* KRh₂P₂ [No. 139]: DFT-r2SCAN bulk modulus 61 GPa
* Ag₂CdSnTe₂Se₂ [No. 1]: r2SCAN+rVV10 bulk modulus 46 GPa
* Na₂Sr₃P₄ [No. 14]: r2SCAN+rVV10 bulk modulus 43 GPa
* Sr3GaGe3 [Imm2]: DFT-r2SCAN bulk modulus 45 GPa
* Mg₃HfIr₄ [No. 123]: DFT-r2SCAN bulk modulus 177 GPa
* antiperovskite Y₃InC: DFT-r2SCAN bulk modulus 83 GPa
* ScZrSn [No. 194]: DFT-r2SCAN bulk modulus 90 GPa
* P₄Se₃ [No. 62]: r2SCAN+D4 bulk modulus 9 GPa